Computed values

At the r2SCAN meta-GGA level, Cr2TaZrC4 (P2/m) (on the lattice of Cr2TaNbC4) shows a net magnetic moment μ of 0.5 μB per atom.
According to DFT (PBEsol), LaRhNiSnSb (P4/nmm) has an average volume per atom of 20 A^3/atom.
According to vdW-DF-cx, the Nb-Pt compound NbPt (R-3m) has an electronic DOS in a window of about ±0.2 eV centered on the Fermi energy of 0.791 states/eV per atom.
At the optB88-vdW level, the Ni-Au-Sn compound Ni5Au2Sn (I4/mmm) (remark: doubtful: it includes the strain energy of another functional's geometry) shows a formation energy from the elements of 0.0 eV atom⁻¹.
At the r²SCAN+rVV10 level, W3ZrS6Te2 (Imm2) (+1% [001] uniaxial strain) shows an electronic DOS in a window of about ±0.4 eV centered on the Fermi energy of 0.366 states/eV per atom.
At the DFT (PBEsol) level, Rb3K2AuSb2 (R-3m) shows a formation energy from the elements of -0.5 eV atom⁻¹.
According to r²SCAN+D3(BJ), C6H6Te6 (P21/c) has a ρ_calc of 4.166 g/cm^3, a ⟨dNN⟩ of 1.436 Å, a lattice parameter a of 9.243 Å, a cell length b of 6.665 Å, a c-axis length of 11.32 Å and an angle between the a and c axes of the conventional cell of 105.3 deg.
According to r2SCAN meta-GGA, Ba5Bi2OSe (P4/mmm) has a median optical transition energy of 3.694 eV.